{"compound": "CrNi₉Al₂", "space_group": "P4/mmm", "method": "DFT (r2SCAN)", "net spin moment [μ_B/atom]": 0.0}
{"compound": "SrPdSn₄", "space_group": "Cmcm", "method": "DFT (r2SCAN)", "interband part of Im ε(ω) at a photon energy of 0.5 eV": 110, "interband part of Im ε(ω) at a photon energy of 0.75 eV": 67, "interband part of Im ε(ω) at a photon energy of 1 eV": 43, "interband part of Im ε(ω) at a photon energy of 1.25 eV": 34, "interband part of Im ε(ω) at a photon energy of 1.5 eV": 33, "interband part of Im ε(ω) at a photon energy of 2 eV": 20}
{"compound": "C₁₂H₈Cl₂CoN₄S₂", "space_group": "P1̄", "method": "r²SCAN+rVV10", "H 1s orbital occupancy per atom": 0.6, "VBM-referenced center of mass of the occupied H 1s partial DOS [eV]": -7.12, "S 3p orbital occupancy per atom": 4.3, "VBM-referenced center of mass of the occupied S 3p partial DOS [eV]": -3.06, "Cl 3p orbital occupancy per atom": 5.0, "VBM-referenced center of mass of the occupied Cl 3p partial DOS [eV]": -4.74}
{"compound": "LuCo₂CmO₆", "space_group": "Pmc2₁", "method": "r²SCAN+U", "mean atoms-in-molecules (AIM) basin volume for Lu [Å^3]": 11.2, "mean atoms-in-molecules (AIM) basin volume for Co [Å^3]": 7.2, "Bader basin volume averaged over Cm sites [Å^3]": 15.5, "mean atoms-in-molecules (AIM) basin volume for O [Å^3]": 10.6}
{"compound": "InS", "space_group": "P6₃/mmc", "method": "r²SCAN+rVV10", "magnitude of e²qQ/h at the S site [MHz]": 7.40, "highest nuclear quadrupole resonance frequency of sulfur [MHz]": 3.70}
{"compound": "TaSiSe", "space_group": "P4/nmm", "method": "r²SCAN+rVV10", "Drude plasma energy ħΩ_p [eV]": 3.80, "r.m.s. Fermi speed [×10⁵ m/s]": 5.17, "figure of merit ρ0λ [×10⁻¹⁶ Ω m²]": 18.6, "plasma frequency along the direction where it is lowest [eV]": 1.80, "maximum Drude plasma frequency [eV]": 4.47, "ρλ product along the best axis [×10⁻¹⁶ Ω m²]": 13.3}
{"compound": "InTaSe₂", "space_group": "P6̄m2", "method": "DFT (r2SCAN)", "unscreened Drude plasma frequency ħω_p [eV]": 2.48, "lowest unscreened intraband plasma energy over electric-field directions [eV]": 2.33, "lowest plasmon energy [eV]": 18.86, "solar absorptivity of the opaque material [%]": 57, "luminous transmittance of a 10 nm thick film [%]": 45, "bandwidth of hyperbolic dispersion [eV]": 0.00}
{"compound": "V₆O₅F₁₉", "space_group": "Cm", "method": "r²SCAN+U+rVV10 shifted to the HSE06 gap", "n(0)": 1.84, "electronic dielectric constant": 3.40, "refractive index n (λ = 589 nm)": 1.89, "long-wavelength refractive-index anisotropy": 0.085, "refractive-index anisotropy at 589 nm": 0.094, "Abbe's number": 27}